Crystal, Symmetry, System, Functional, Remark, Result
rock-salt ScSe, Fm-3m, -2% biaxial strain in the (001) plane, DFT-LDA, -, lowest q = 0 optical phonon frequency ν_opt (minus sign if imaginary) 245.4 cm⁻¹
Na2LaBiS4, P2/m, +1.5% uniaxial strain along [100], DD-r2SCANH, -, calculated bandgap energy 3.05 eV
InMnSn, #129, -, PET-OMat-S (machine-learned potential), -, bulk modulus 55 GPa
AgAuS, P21/m, +2% biaxial strain in the (100) plane, HSE06+D3(BJ), -, calculated bandgap energy 0.47 eV
PdP2O6, #53, +1.5% uniaxial deformation along [100], DFT (r2SCAN), -, "E(ε) − E(0) 1.112 meV per atom; uniaxial stress (+ tensile, − compressive) 1.786 GPa"
AgSnBi, #216, -, PET-OMAD-S (machine-learned potential), -, elastic stiffness coefficient c11 71.41 GPa; elastic stiffness coefficient c12 48.21 GPa; elastic stiffness coefficient c44 -4.74 GPa
NaRb2TlF6, #148, "biaxial ε_∥ = -0.75%, (0001) plane", DFT-LDA, -, average volume per atom 15.9 Å³ per atom
MgCdAl4O8, F-43m, -, vdW-DF2, -, average volume per atom 11.0 Å³ per atom
Cd3Zn2Se2Te3, Imm2, "+2% biaxial strain in the (010) plane, other dimensions held", HSE12+SOC, -, calculated lowest direct band-gap energy E_dir 1.345 eV; E(ε) − E(0) 7.872 meV per atom; direction-averaged in-plane stress σ_ip (positive for tension) 2.021 GPa
MgZn4SSe4, #119, -, DFT (PBEsol), without LO-TO splitting, maximum zone-center phonon frequency (no LO-TO splitting) 342 cm⁻¹
Na2RuCl6, #148, -, rVV10, -, ΔH_f -1.30 eV atom⁻¹
CsBrF2, #12, -, DFT (PBEsol), -, ρ_calc 3.381 g/cm^3; mean nearest-neighbour (NN) spacing 2.229 angstrom; mean Cs–neighbor distance (6 nearest neighbors) 2.996 angstrom
Cu2YBiO6, R3, -, DFT (r2SCAN), doubtful, harmonic average of the effective mass of holes over crystal directions 0.828 m₀; maximum site-projected spin moment 0.758 Bohr magnetons
BeZn2STe2, #186, "biaxial ε_∥ = +1.5%, (11-20) plane", DFT (r2SCAN), -, average volume per atom 24.0 Å³ per atom
YAuTe2, R-3m, -, DFT (PBEsol), -, harmonic average of the effective mass of holes over crystal directions 0.285 m₀; arithmetic mean of the Voigt and Reuss shear moduli 6.17 GPa; Young's modulus (Voigt–Reuss–Hill average) 17.57 GPa; elastic stiffness coefficient c11 38.10 GPa; elastic stiffness coefficient c12 21.52 GPa
VFeF6, #148, "biaxial ε_∥ = -1%, (0001) plane", PBEsol+DMFT, -, maximum long-time d-shell magnetic moment in the paramagnetic phase 4.860 Bohr magnetons; largest instantaneous d-shell magnetic moment 4.873 Bohr magnetons
LiCuGa2Se2S2, #5, "biaxial ε_∥ = +2.4%, (010) plane", DFT (r2SCAN), -, average volume per atom 21.1 Å³ per atom
Ti2PtS4Se2, #156, -, r2SCAN+D3(BJ), doubtful: the gap is so narrow that the bands may be crossed or inverted, calculated bandgap energy 0.07 eV
InSbNAs, R3m, -, DFT-LDA, -, ΔH_f 0.30 eV atom⁻¹
bismuth oxytelluride (Bi2O2Te), #139, -, rMS-RPBEl, -, ΔH_f -0.72 eV atom⁻¹
Rb2PbCd2S4, C2/m, -, hybrid DFT (HSE06), -, average volume per atom 29.0 Å³ per atom
TiZr2S3Se3, #156, -, SCAN, -, harmonic average of the effective mass of holes over crystal directions 0.226 m₀
Ag6S2Se, I4/mmm, -, PET-OMat-S (machine-learned potential), -, lowest q = 0 optical phonon frequency ν_opt (minus sign if imaginary) -49.63 cm⁻¹
hafnium zirconate (HfZrO4), #11, keeping the HfTiO4 lattice, HSE06+BSE, -, lowest direct exciton binding energy 1.033 eV; energy of the lowest optically active exciton 5.378 eV; RI at 589 nm (incl. excitons) 1.921
barium digermanide (BaGe2), #164, -, GAM, without LO-TO splitting, maximum zone-center phonon frequency (no LO-TO splitting) 187 cm⁻¹
VMn2, #139, -, hybrid DFT (HSE06), -, average volume per atom 11.2 Å³ per atom
Nb2Si, I4/mcm, on the lattice of Mo2Si, DFT (r2SCAN), -, product of resistivity and electron mean free path along the c direction 9.748 10⁻¹⁶ Ω m²
CuPbAsO4, P-1, "+1.5% biaxial strain in the (001) plane, other dimensions held", DFT (r2SCAN), without LO-TO splitting, maximum zone-center phonon frequency (no LO-TO splitting) 807 cm⁻¹
beta-tungstia, #60, 9 GPa, DFT (r2SCAN), -, lowest q = 0 optical phonon frequency ν_opt (minus sign if imaginary) -101.7 cm⁻¹
InGa2AlAsSb3, #8, -, hybrid DFT (HSE06), -, average volume per atom 28.8 Å³ per atom
BaIr2O6, #162, -, DFT-LDA, -, elastic stiffness coefficient c33 89.41 GPa; elastic stiffness coefficient c44 38.45 GPa; ν (Hill average) 0.355; polycrystalline longitudinal sound velocity 4.308 km/s; isotropic aggregate V_S 2.044 km/s; θ_D^el 281.5 K
CaMg2P2, #164, -, DFT-LDA, -, average volume per atom 20.5 Å³ per atom